Calculated properties

rhombohedral ZIS (space group R3m, #160) / HSE06+D3 / computed bandgap energy 1.24 eV [lab value: ZnIn2S4 (phase not stated): band gap 2.99 eV (single crystal, 91 K)]
NaSn2Cl5 (space group I4/mcm) / DD-r2SCANH with spin-orbit coupling / computed bandgap energy 4.49 eV
cubic GaLa3N (space group Pm-3m, #221) / DFT-PBEsol / computed bandgap energy 0.00 eV
orthorhombic In2PtY (space group Cmcm, #63) / DFT-r2SCAN / computed bandgap energy 0.00 eV
rhombohedral Br3Cl3Cu2Zr (space group R3, #146) / DFT-HSE06 / computed bandgap energy 2.54 eV
orthorhombic CuH2Rb (space group Immm, #71) / DFT-HSE06 / computed bandgap energy 2.37 eV
monoclinic tin(II) sulfide (space group P2_1/m, #11) / DFT-HSE06 / computed bandgap energy 0.66 eV [lab value: SnS (Pnma): band gap 1.06 eV (single crystal, 300 K, indirect, XPS and IPES)]
Li2Cu3Zn (space group P-3m1) / DFT-r2SCAN / computed bandgap energy 0.00 eV